- CsHf2Zr2N5 (cesium hafnium zirconium nitride) (space group R-3m, no. 166): r2SCAN+rVV10 volumetric mass density 8.91 g/cm^3, energy above the convex hull of competing phases 26 meV/atom, E_coh per atom 6.74 eV/atom, D(E_F) 0.19 per eV per atom
- Cs2CuVTe4 (cesium copper vanadium telluride) (space group Fddd, no. 70): r2SCAN+rVV10 E_form -0.76 eV/atom
- V16Mo16O87Se (space group Cm): r2SCAN+rVV10 magnetization M 0.00 Bohr magnetons per atom
- In2(CN2)3 (space group R-3c, no. 167): HSE06 computed minimum direct band gap 3.37 eV, computed band gap in the presence of spin-orbit coupling 3.37 eV
- AgSnF6 (silver tin fluoride) (space group P-1, no. 2): r2SCAN+rVV10 volumetric mass density 5.10 g/cm^3, energy above the convex hull of competing phases -24 meV/atom, E_coh per atom 3.69 eV/atom
- WNi12Sn2Te2 (tungsten nickel tin telluride) (space group I4mm, no. 107): PBEsol compression modulus 164 GPa
- NaTh2S3 (space group P63/mmc): r2SCAN volumetric mass density 6.75 g/cm^3, energy above the convex hull of competing phases 142 meV/atom, E_coh per atom 5.49 eV/atom, D(E_F) 0.44 per eV per atom
- Ga2Cr5S8 (gallium chromium sulfide) (space group C2/m, no. 12): r2SCAN maximum local magnetic moment 3.17 μ_B, magnetization 0.00 T, magnitude of the spin polarisation of the Fermi-level density of states 0.00 %, energy by which FM order is favored over the best competing order -14 meV per magnetic atom
- PaOI3 (space group Cmcm, no. 63): r2SCAN+rVV10 volume 35.0 A^3/atom
- Co21Ga2B6 (cobalt gallium boride) (space group Fm-3m, no. 225): r2SCAN maximum local magnetic moment 2.09 μ_B, magnetization 1.08 T, magnitude of the spin polarisation of the Fermi-level density of states 59 %, energy by which FM order is favored over the best competing order 26 meV per magnetic atom
- BeCo35O36 (space group Pm): r2SCAN+U E_form -1.28 eV/atom
- RbYSiS4 (space group P21, no. 4): r2SCAN computed band-gap energy 3.27 eV
- Co9Ni2Si26 (space group P-3m1): r2SCAN E_form -0.34 eV/atom
- La-Ga-Al compound La2GaAl3 (space group P-6m2, no. 187): r2SCAN volume 25.3 A^3/atom
- Ba2Nb2O7 (barium niobium oxide) (space group Imma, no. 74), (110)-oriented surface: r2SCAN+rVV10 (remark: may be polar) γ_surf 1.03 J/m2
- Be3TeSe2 (space group Imm2, no. 44): r2SCAN+rVV10 volumetric mass density 4.61 g/cm^3, energy above the convex hull of competing phases 29 meV/atom, E_coh per atom 4.01 eV/atom
- alpha-GaGeTe: the RPA on parting layers (on PBEsol's orbitals, with r2SCAN+D4's spacing and relaxation) exfoliation energy in the random phase approximation 14.4 meV/Å^2
- Hg4SeS3 (space group Pmn21, no. 31): r2SCAN+rVV10 (remark: with most of the surface rearranged) Wulff shape elongation 1.37, flatness of the minimum-surface-energy crystal shape 1.07, area-averaged γ of the equilibrium crystal shape (ECS) 0.32 J/m2, E_f of a 5 nm nanoparticle -0.135 eV/atom, Wadell sphericity of the Wulff polyhedron 0.92
- LiCu2Mg2Be2Al3S10 (space group P21, no. 4): r2SCAN volume 18.6 A^3/atom
- Zn2BeS3 (zinc beryllium sulfide) (space group Cmc21, no. 36): r2SCAN E_form -1.02 eV/atom
- ScTi4C5 (scandium titanium carbide) (space group I4/m, no. 87), (001)-oriented surface: r2SCAN γ_surf 1.70 J/m2
- Ti3Si2B2 (space group P-3m1, no. 164): r2SCAN magnetization M 0.00 Bohr magnetons per atom
- Y2Ge3 (yttrium germanide) (space group Fmmm, no. 69): r2SCAN modulus of rigidity (G) 46 GPa, elastic modulus 115 GPa
- Nb5Ge3B (space group I4/mcm, no. 140): r2SCAN volumetric mass density 7.99 g/cm^3, energy above the convex hull of competing phases 308 meV/atom, E_coh per atom 5.88 eV/atom, D(E_F) 0.49 per eV per atom